[GGA-PBEsol] cadmium mercury zinc sulfide (Cd₂Hg₂ZnS₅) [Cm], (010) slab, 4.1 Å slab: electron affinity = 4.03 eV
[vdW-DF-C09] Hf₇C₂N₅ [I4/mmm], substitutional molybdenum on the hafnium site (Mo_{Hf}) (site 3 of 4), 14.3% Mo doping: density of states within about 0.4 eV of the Fermi level = 0.321 states/eV per atom
[GGA-PBEsol] BaGa2Se4 [Cccm]: bulk modulus = 30 GPa
[HSE06] Ti₂WSiC₄ [Pm], neutral silicon self-interstitial (Siᵢ), supercell of 32 atoms: density of states within about 0.4 eV of the Fermi level = 0.241 states/eV per atom
[GGA-PBEsol] TaNbNi4Cu2 [Pmm2]: computed band gap = 0.00 eV
[GGA-PBEsol] niobium vanadium oxide (NbVO₅) [P2₁/m]: mean electron mass = 1.71 electron masses
[optB88-vdW] NbMo₅W intermetallic [Pm] (remark: doubtful: it includes the strain energy of another functional's geometry): energy of mixing from NbMo6 and NbW6 in the R-3m structure = 1.390 meV/atom
[OFR2] TaIr₂ intermetallic [I4₁/amd]: density of states within about 0.4 eV of the Fermi level = 0.498 states/eV per atom